Computed values

Crystal, Symmetry, System, Method, Remark, Result
hydroxylated monoclinic HfO2(001) surface (7.6 bridging OH/nm²), -, "surface O atom (bonded to H and 2 Hf, and to Al of the adsorbate; 0.1 Å above the adsorbate-free surface's top heavy atom; one of 2 alike) beside reacted AlCl3 (split into AlCl2 (on Hf and O) and Cl (on Hf)), coverage 0.95 × 10¹⁴ cm⁻²", r2SCAN on r2SCAN+rVV10 geometries, other products may be lower, "O Bader charge (ground state) -1.45 e; Bader charge on O in the core-hole state, including the charge of the hole -0.90 e; peak-to-peak variation of the initial-state oxygen 1s shift among like atoms 0.24 eV"
alpha-Al2O3, R-3c, "Ge on Al's site next to Y on Al's site, charge +1", r2SCAN, -, average Bader charge of 3 O atoms 1.5 Å from the defect center -1.53 e; average Bader charge of 3 O atoms 2.8 Å from the defect center -1.60 e; average Bader charge of 2 Al atoms 2.9 Å from the defect center 2.52 e; average Bader charge of 3 O atoms 2.9 Å from the defect center -1.54 e; average Bader charge of 3 Al atoms 3.0 Å from the defect center 2.52 e; average Bader charge of 2 O atoms 4.3 Å from the defect center -1.68 e
"hydroxylated hexagonal La2O3(0001), with 10.0 OH per nm²", -, "surface O atom (bonded to 2 H and 2 La; donating an H bond to O; 0.1 Å above the adsorbate-free surface's top heavy atom) beside reacted SiMe3Cl (split into C3H9Si (on O) and Cl (on La)), coverage 0.83 per nm²", r2SCAN on r2SCAN+rVV10 geometries, "one of several forms of this termination; the surface is metastable, as it has a lower form; other products may be lower", O Bader charge (ground state) -1.38 e
"chlorinated rutile TiO2(110), with 2.6 terminal Cl and 2.6 bridging Cl per nm²", -, "O atom (bonded to Ru; one of 2 alike) of intact adsorbed RuO4, coverage 0.87 per nm²", r2SCAN on r2SCAN+rVV10 geometries, "less sure, as electrons probably drifted into a level that the hole pulls down", "Bader charge on O in the core-hole state, including the charge of the hole -0.37 e; extra electrons in the adsorbate's Bader volumes with the core hole relative to the ground state (overestimate of charge transfer) 0.60"